Calculated properties

hydroxylated HfO2 (monoclinic) (-111), 2.3 terminal + 2.3 bridging OH/nm^2, reaction O-H* + W(NtBu)2(NMe2)2 → O-W(NtBu)2(NMe2)* + HNMe2 (first ligand exchange), 1.31 nm² slab cell by HSE06-D3(BJ)//r2SCAN+rVV10 (remark: not checked against measurements) → adsorption energy before reaction, E(adsorbed) − E(separated) -2.01 eV, reaction energy ΔE, separated reactants → separated products -1.09 eV, E(separated products, best site found) − E(separated reactants) -2.87 eV, pre-desorption reaction energy, from separated reactants to adsorbed products -1.85 eV, energy required to desorb the gaseous product 0.76 eV
thermal ALD Rh on Rh(211), pulse sequence [RhCl(PF3)2]2 → HCOOH, doses: 10 Pa for 2 s then 100 Pa for 10 s, with 5 s purges by a mean-field microkinetic model on optB88-vdW//rev-vdW-DF2 (worse than guessing on published processes) (remark: this model missed its lab check; every site acts as a step edge in the model; self-limited growth, with solid Rh2P favoured; not yet steady) → net areal density of Rh atoms added per cycle at 300 °C 5.7 atoms/nm²
bare buckled-dimer Si(100)-p(2×2) surface, band of the bend of CH bonded to two C and Hf (mixed with the skeletal bend at CH bonded to two C and Hf; the 6th highest in wavenumber of 6 such; 4 modes per cell) at the reacting site after the step HfCp(NMe2)3 → Hf(C5H5)(NMe2)2* + NMe2*, lateral cell size 1.2 nm² by r2SCAN+rVV10 (remark: not checked against measurements; the product may have lower forms) → out-of-plane IR intensity per cell 9.1 km/mol
amorphous In-Zn-O with In:Zn = 1:2, O atom (neighbours Zn at 1.97 Å (which has 4 O), Zn at 2.02 Å (4 O), Zn at 2.12 Å (5 O), In at 2.44 Å (6 O)), defect-free quenched configuration #3, spectral broadening 1 eV, measured ZnO peak used as the energy calibration standard by LAK with a full core hole on r2SCAN geometries (remark: not checked against measurements; a learned potential made the glass) → oxygen K-edge photoabsorption cross section at peak 1 of 3 1.03 Mb, oxygen K-edge photoabsorption cross section at peak 2 of 3 0.64 Mb, σ_peak (O K-edge XAS, peak 3 of 3) 0.50 Mb
non-crystalline In–Ga–Zn oxide with [In]:[Ga]:[Zn] = 10:1:1, O atom (bonded to 4 In at 2.13 to 2.32 Å), non-defective cell, melt-quench realization 5 by LAK on r2SCAN geometries (remark: such values missed their lab check; a learned potential made the glass) → C_Q(¹⁷O) -0.71 MHz
Zr- and O-deficient BaZrO3 perovskite (1 V_Zr and 2 V_O in 8 formula units), most favorable arrangement found, cell and ions relaxed, space group Pm, pseudo-cubic axes with a ≤ b ≤ c, monodomain fixed-strain response at 0 K by LDA (remark: the same calculation in r2SCAN+rVV10 missed its lab check; the cell is polar, so this may be a frozen ferroelectric's response) → average static dielectric constant 47.6, ε_a(0) 54.8, static κ along the b axis 54.1, static permittivity parallel to the c axis 34.0
iridium monosilicide in No. 62, Li diffusion by exchange with a vacancy, Si-substitutional, in a pair with V_Si, axes chosen so that c > a > b, rich limits at Δμ_i = 0 or zero vacancy formation energy, whichever is reached first, without other compounds by PBEsol on r2SCAN geometries (remark: the same calculation in r2SCAN missed its lab check; diffusion in real samples may be far faster) → activation energy of diffusion with equilibrium vacancies, Ir-rich 2.89 eV, activation energy of diffusion with equilibrium vacancies, Si-rich 4.34 eV
solution-phase process H2O + [Si(O)(OSiH3)3]⁻ → SiH3(OH) + [Si(O)(OH)(OSiH3)2]⁻ (solvent: water), non-ionized species at 1 mol·L⁻¹ in pure water, solvent not modeled explicitly by DLPNO-CCSD(T)/CBS//B3LYP-D4 plus ωB97M-V/SMD solvation (remark: checked against only a few measurements) → Gibbs free energy of reaction at 25 °C 9.6 kJ/mol
non-crystalline In–Ga–Zn oxide with [In]:[Ga]:[Zn] = 5:1:6, O atom (bonded to 2 In and 1 Ga; 3.17 Å from the defect) at interstitial H (charge -1; as H on metal; nearest metals Zn at 1.6 Å, Zn at 1.7 Å, In at 3.1 Å, In at 3.4 Å and Zn at 3.4 Å) by r²SCAN (remark: such values missed their lab check; a learned potential made the glass; usually not the lowest form at this charge; includes a lasting rearrangement of the glass) → C_Q(¹⁷O) 5.56 MHz, EFG asymmetry parameter η 0.40
the reaction acac* → CH3CCHC(CH3)O* + O* on Al/Ru-terminated RuAl(110), acac: acetylacetonate by rev-vdW-DF2 (remark: not checked against measurements) → reaction energy relative to isolated adsorbed species, without coadsorbate interactions -0.51 eV
aqueous [Fe(C5H8NO4)(OH)(H2O)3]⁺, octahedral, sextet, ligand bound by 1 amine N and 1 carboxyl O, protonated at carboxyl O; ligand, in any protonation state: L-glutamate by ωB97M-V/SMD//B3LYP-D4 with no outer waters → Fe–ligand Wiberg bond order (carboxyl O donor) 0.27, Fe–N(amine) Wiberg bond index 0.27, Wiberg index W_Fe–OH 0.62, smallest Fe–O(water) Wiberg bond index (WBI) 0.18, highest Wiberg bond index (WBI) between Fe and a coordinated water molecule 0.23
argutite (germanium dioxide), interstitial Pd atom (Pd_i), at the lowest point of the migration energy curve by GGA-PBEsol (remark: not checked against measurements) → relaxation volume for q = +2, E_F at the VBM 21.7 Å^3, relaxation volume at charge +2, Fermi level at the bottom of the conduction band 38.2 Å^3
amorphous In-Ga-O with In:Ga = 2:1, O atom (neighbours Ga at 1.97 Å (which has 4 O), In at 2.17 Å (5 O), In at 2.22 Å (6 O), In at 2.24 Å (5 O); 2.65 Å from the defect) at an O vacancy (charge 0; the missing O was bonded to 4 In; nearest metals In at 1.8 Å, In at 1.9 Å, In at 2.4 Å, In at 2.5 Å and Ga at 3.5 Å), spectral broadening 1 eV, measured ZnO peak used as the energy calibration standard by r2SCAN with half a core hole (remark: not checked against measurements; a learned potential made the glass) → oxygen K-edge photoabsorption cross section at peak 1 of 3 1.45 Mb, oxygen K-edge photoabsorption cross section at peak 2 of 3 0.84 Mb, σ_peak (O K-edge XAS, peak 3 of 3) 0.44 Mb
amorphous In-Ga-Zn oxide (In:Ga:Zn = 1:1:2), O atom (bonded to 1 Ga and 3 Zn; 3.42 Å from the defect) at an O vacancy (charge +2; the missing O was bonded to 4 Zn; nearest metals Zn at 2.2 Å, Zn at 2.5 Å, Zn at 2.6 Å, Ga at 3.3 Å and Ga at 3.6 Å) by HSE06 on r2SCAN geometries (remark: such values missed their lab check; a learned potential made the glass) → C_Q(¹⁷O) 2.69 MHz
antipolar orthorhombic (Pbca) ZrO2 with S on 1.56% of the anion sites, no external stress, supercell composition Zr32O63S by HSE06 on r2SCAN+rVV10 geometries (remark: not checked against measurements) → theoretical bandgap (counting any defect levels) 4.4 eV
O-vacancy–2H complex near the interface of an amorphous Al2O3 overlayer on monolayer MoS2, depth in a-Al2O3 = 1.5 Å, relative to interface 1 by HSE06+D3(BJ) (remark: one site in one model; the defect moves or rebonds away from this site; not checked against measurements) → E_bind(2 H) referenced to free atoms, positive for binding, q = 0 for both initial and final states 5.96 eV